## Cu2ZnGeS2Te2 in C2, (001) biaxial strain, ε∥ = +2.4%, ε⊥ = 0
DFT (LDA) results
remark: doubtful: the gap is so narrow that the bands may be crossed or inverted
theoretical band gap: 0.03 eV

## Ir7Ni5 in Pmm2, same cell size and shape as Co7Ni5
HSE12s results
theoretical band gap: 0.00 eV

## CdSc4P4Se in R3m
DFT-HSE06 results
theoretical band gap: 2.25 eV

## CoMn2NbO6 in P1
TM results
remark: doubtful: the gap is so narrow that the bands may be crossed or inverted
theoretical band gap: 0.10 eV

## ZnTe in P6_3mc, -1% (0001) biaxial strain
HSE06@PBE results
theoretical band gap: 2.14 eV
observed: unstrained ZnTe (F-43m): band gap = 2.2 eV (approximate)

## Mn2Co4SiGe in P4/mmm, -2% (001) biaxial strain
PBEsol+DMFT results
theoretical band gap: 0.00 eV

## Nb2GeSe2 in R-3m
vdW-DF2 results
theoretical band gap: 0.00 eV

## Cu2SO3 in P2_1/c
DFT-HSE06 results
theoretical band gap: 3.39 eV

## 21R-SiC, [1-100], [0001] shear strain component = +6.75%
DFT-r2SCAN results
theoretical band gap: 1.85 eV
observed: unstrained SiC (21R, R3m): band gap = 2.86 eV (4.2 K, indirect, exciton gap (exciton binding energy not added))

## AgCu2Al3 in P-3m1
DFT-HSE06 results
theoretical band gap: 0.00 eV

## LaFe4Al8 in I4/mmm, -2.25% (001) biaxial strain
PBEsol+DMFT results
theoretical band gap: 0.00 eV

## Pt5SnSb in P4/mmm, under 3 GPa pressure
OFR2 results
theoretical band gap: 0.00 eV

## Mg2Y3 in P4/mmm, at 1.5 GPa
DFT-HSE06 results
theoretical band gap: 0.00 eV

## Hf3Pd2Al3 in P-62m, ε_[1-100] = -2%, uniaxial
DFT-HSE06 results
theoretical band gap: 0.00 eV

## WSi in P4/nmm
rVV10 results
theoretical band gap: 0.00 eV

## XeF2 in I4/mmm, -0.75% uniaxial strain along [001]
rVV10 results
theoretical band gap: 2.29 eV